[rev-vdW-DF2] surface step H2* → 2 H* over mixed Co/Si-terminated CoSi(100) carrying 8.5 Cl per nm², surface cell area 1.17 nm² (remark: this method missed its lab check on clean surfaces' barriers; the surface itself rearranges): Ea from the adsorbed reactant = 0.21 eV, transition-state energy relative to the separately adsorbed products = 0.29 eV, transition-state destabilization relative to the clean surface, both energies referenced to the gas (positive = less stable) = 0.33 eV
[rev-vdW-DF2] surface step H2* → 2 H* over mixed Al/Ir-terminated IrAl(110) carrying 4.9 I per nm², surface cell area 1.02 nm² (remark: this method missed its lab check on clean surfaces' barriers; it may split as it lands): Ea from the adsorbed reactant = 1.08 eV
[rev-vdW-DF2] formation of Ni(PF3)3* and PF3* from Ni(PF3)4* on the Ni/Si-terminated (111) facet of NiSi already carrying 2.6 Si adatoms per nm², surface cell area 1.54 nm² (remark: this method missed its lab check on clean surfaces' barriers): Ea from the adsorbed reactant = 0.98 eV, saddle-point energy with respect to the gaseous reactant = 0.44 eV
[r²SCAN+rVV10//rev-vdW-DF2] reaction SiC(CH3)(CHC(CH3)(O))(O)* → acac* + Si* on Rh(100), acac: acetylacetonate (remark: the same calculation in rev-vdW-DF2 missed its lab check): Ea from the adsorbed reactant = 0.12 eV
[RPBE//rev-vdW-DF2] the reaction O2* → 2 O* on Ru(10-15) precovered with 0.6 cymene per nm², 1.69 nm² cell, cymene: p-cymene (remark: an adsorbed state may be short-lived; it may split as it lands; the search may have missed a lower arrangement of the layer): Ea from the adsorbed reactant = 0.20 eV
[rev-vdW-DF2] step CH2NC* → CH2* + CN* on the (001) surface of η2-CuAl (b < c < a) with Al/Cu termination (remark: this method missed its lab check): Ea from the adsorbed reactant = 1.22 eV
[r²SCAN+rVV10//rev-vdW-DF2] the reaction cyclo[CCHCHCHCH]* → CHCHCHCHC* on Si-terminated HfSi(210) (axes b < c < a) (remark: the same calculation in rev-vdW-DF2 missed its lab check; a much lower path may exist): Ea from the adsorbed reactant = 1.92 eV
[RPBE//rev-vdW-DF2] AlH(CH3)2(ads) → Al(CH3)2(ads) + H(ads) on RuAl(110) with mixed Al/Ru termination (remark: it probably has a faster way to split): Ea from the adsorbed reactant = 0.23 eV, saddle-point energy with respect to the gaseous reactant = -1.75 eV
[optB88-vdW//rev-vdW-DF2] dissociation of MoO2* into MoO* and O* on the Si-terminated Mo3Si(110) surface precovered with 14.8 Si atoms/nm², surface cell area 1.35 nm² (remark: the same calculation in rev-vdW-DF2 missed its lab check on clean surfaces' barriers; the surface itself rearranges; a ligand has nearly left the adsorbed molecule; the layer has a lower arrangement that the search missed; the saddle has no imaginary mode on a rigid slab; a lower path, on which other bonds change too, may exist; the barrier may be too low, as DFT didn't follow the whole path): Ea from the adsorbed reactant = 0.36 eV
[r²SCAN+rVV10//rev-vdW-DF2] N2H4(ads) → NH2NH(ads) + H(ads) on Mo(110) at a CO precoverage of 12.5 nm⁻², surface cell area 1.12 nm² (remark: the same calculation in rev-vdW-DF2 missed its lab check on clean surfaces' barriers): Ea from the adsorbed reactant = 1.35 eV, transition-state energy relative to the separately adsorbed products = 2.25 eV, transition-state destabilization relative to the clean surface, both energies referenced to the gas (positive = less stable) = 0.50 eV
[optB88-vdW//rev-vdW-DF2] reaction Nb(CH3)3Cl2* → Nb(CH3)2Cl2* + CH3* on Si-terminated NbSi2(10-12) precovered with 3.3 N(CH3)2 per nm², surface cell area 1.53 nm² (remark: the same calculation in rev-vdW-DF2 missed its lab check on clean surfaces' barriers; the layer rearranges into a higher form than its reference, and a lower one may exist; the search may have missed a lower arrangement of the layer): Ea from the adsorbed reactant = 0.21 eV, saddle-point energy with respect to the gaseous reactant = -0.55 eV, transition-state destabilization relative to the clean surface, both energies referenced to the gas (positive = less stable) = 0.85 eV
[optB88-vdW//rev-vdW-DF2] the reaction H2O* → OH* + H* on Si-terminated IrSi(011) (axes b < a < c) precovered with 5.1 OH per nm², 1.57 nm² cell (remark: the same calculation in rev-vdW-DF2 missed its lab check on clean surfaces' barriers): Ea from the adsorbed reactant = 1.07 eV, saddle-point energy with respect to the gaseous reactant = 0.34 eV
[RPBE//rev-vdW-DF2] elementary step CNH* + * → CN* + H* on Ni2Al3(10-11) with Al termination: Ea from the adsorbed reactant = 1.52 eV
[optB88-vdW//rev-vdW-DF2] formation of OH* and H* from H2O* on the Ir(211) slab with EtCp preadsorbed at a surface density of 1.6 nm⁻², surface cell area 1.82 nm² (remark: the same calculation in rev-vdW-DF2 missed its lab check on clean surfaces' barriers): Ea from the adsorbed reactant = 0.51 eV, transition-state energy relative to the separately adsorbed products = 1.24 eV
[rev-vdW-DF2] SiH3N(CH3)2* → SiH2N(CH3)2* + H* on TaSi2(10-12), Si-terminated, 7.9 CH3O nm⁻² precoverage, surface cell area 1.53 nm² (remark: this method missed its lab check on clean surfaces' barriers; the surface itself rearranges; the layer rearranges into a lower form than its reference; an adsorbed state may be short-lived; it may split as it lands; the layer has a lower arrangement that the search missed; counts from the reactant's rearranged layer; the top may be too high, as its layer is in a higher form than the reactant's; the search may have missed a lower arrangement of the layer; may include a further rebuilding of the surface): Ea from the adsorbed reactant = 1.09 eV
[rev-vdW-DF2] reaction vtms* → Si(CH3)2(CHCH2)* + CH3* on Al/Cu-terminated θ-CuAl2(101), vtms: vinyltrimethylsilane, SiC5H12 (remark: this method missed its lab check): Ea from the adsorbed reactant = 1.44 eV, saddle-point energy with respect to the gaseous reactant = 0.55 eV